{"formula": "Mg-Zr compound Mg3Zr2", "sg": "R-3m, rhombohedral", "case": "+3% (0001) biaxial strain", "xc": "LDA (VWN)", "N(E) within ~0.2 eV of E_F [states/eV per atom]": 0.703}
{"formula": "zirconium niobium gallium nitride (Zr3NbGa2N2)", "sg": "P3m1, trigonal", "case": "using the Ti3NbGa2N2 cell parameters", "xc": "AM05", "N(E) within ~0.2 eV of E_F [states/eV per atom]": 0.407}